With r²SCAN, we obtain for the (111) fcc Ni surface (4.1 Å thick film) a total magnetic moment per atom of 0.74 μB/atom. Calculations on VFe (Pm-3m) with LDA yield a total magnetic moment per atom of 0.37 μB/atom. Measurements on it find a saturation moment per atom of 0.49 μB (CuZn type, 0 K, ordered state). Calculations on a sheet of CrI3 (P3112) (1 layer) with PBE+D3(BJ) yield a total magnetic moment per atom of 0.75 μB/atom. With r²SCAN, we obtain for the (100) surface of NbCrN (P4/nmm) (7.5 Å film) (remark: doubtful) a total magnetic moment per atom of 0.30 μB/atom. With LDA, we obtain for a sheet of RuFeCl6 (R3) (2 layers) (remark: doubtful) a total magnetic moment per atom of 0.60 μB/atom. With LDA, we obtain for bcc Fe (Im-3m) (remark: doubtful: the pseudopotential, basis or grid may have caused an error) a total magnetic moment per atom of 2.30 μB/atom. As measured, Fe (Im-3m) has a saturation moment per atom of 2.2 μB (bcc, 0 K). With PBEsol, we obtain for the (001) Fe2Co3 surface (C2/m) (11.9 Å thick film) a total magnetic moment per atom of 2.03 μB/atom. With LDA, we obtain for the (110) full-Heusler MnCo2Si surface (3.9 Å thick film) a total magnetic moment per atom of 1.07 μB/atom. With LDA, we obtain for the (101) CsMn2P2 surface (I4/mmm) (3.7 Å thick film) a total magnetic moment per atom of 1.35 μB/atom. With r²SCAN, we obtain for FeCoB (Fmmm) a total magnetic moment per atom of 1.19 μB/atom. Calculations on a (111) film of CeSn3 (about 8 Å thick, with La for the outermost Ce) with PBE yield a total magnetic moment per atom of 0.08 μB/atom. With PBEsol, we obtain for the (101) surface of SrCo2As2 (I4/mmm) (3.7 Å film) a total magnetic moment per atom of 0.38 μB/atom. Calculations on BiVN2F2 (Cmmm) with PBE yield a total magnetic moment per atom of 0.18 μB/atom. Calculations on the (110) L10 MnGa surface (P4/mmm) (9.6 Å thick film) with PBE yield a total magnetic moment per atom of 1.40 μB/atom. With LDA, we obtain for the (111) L12 Fe3Ge surface (6.2 Å thick film) a total magnetic moment per atom of 1.71 μB/atom. Calculations on the (100) surface of NiCu (C2/m) (13.6 Å film) with PBEsol yield a total magnetic moment per atom of 0.16 μB/atom. Calculations on TiWNi2 (P4/mmm) with r²SCAN+rVV10 yield a total magnetic moment per atom of 0.16 μB/atom. Calculations on the (100) Fe2CoNi surface (I-4m2) (3.5 Å thick film) with PBE yield a total magnetic moment per atom of 2.13 μB/atom. With r²SCAN, we obtain for MgMn6Sn5Ge (P6mm) a total magnetic moment per atom of 1.54 μB/atom. With PBE+D3(BJ), we obtain for CuNi3I8 (C2/m) a total magnetic moment per atom of 0.44 μB/atom. With PBEsol, we obtain for CuAl2O4 (Fd-3m) a total magnetic moment per atom of 0.14 μB/atom. With HSE03, we obtain for the (110) ZrTi3VN5 surface (I4mm) (6.5 Å thick film) a total magnetic moment per atom of 0.17 μB/atom. Calculations on MgCuO3 (R-3) with r²SCAN+D3(BJ) yield a total magnetic moment per atom of 0.20 μB/atom. With PBE, we obtain for a (111) film of PtNi3 (about 8 Å thick, with Mn for the outermost Pt) a total magnetic moment per atom of 1.02 μB/atom. With PBE, we obtain for the (110) Fe2Co2PtNi surface (P4/mmm) (4.1 Å thick film) a total magnetic moment per atom of 1.83 μB/atom. Calculations on the (110) FeCu surface (P4/mmm) (3.5 Å thick film) with RPBE yield a total magnetic moment per atom of 1.44 μB/atom. Calculations on Cu2Sb-type MnAlGe with PBE yield a total magnetic moment per atom of 0.60 μB/atom. When MnAlGe (P4/nmm) is measured, the saturation moment per atom is 0.567 μB (Cu2Sb type). With PBEsol, we obtain for a thin film exposing the (001) face of Mn2Fe3 (thickness ≈ 13 Å, indexed as {310} in the underlying cubic cell) a total magnetic moment per atom of 1.88 μB/atom. With PBE, we obtain for the (111) L12 MnZn3 surface (4.4 Å thick film) (remark: not the ground state) a total magnetic moment per atom of 0.81 μB/atom. With HSE03, we obtain for a sheet of H2FeO2 (P-3m1) (5 layers) (remark: doubtful) a total magnetic moment per atom of 0.64 μB/atom. With PBE, we obtain for CoMg2Zn2O5 (Imm2) a total magnetic moment per atom of 0.30 μB/atom. Calculations on Ti2MnFe9N3 (P-3m1) with PBEsol (remark: doubtful) yield a total magnetic moment per atom of 0.52 μB/atom.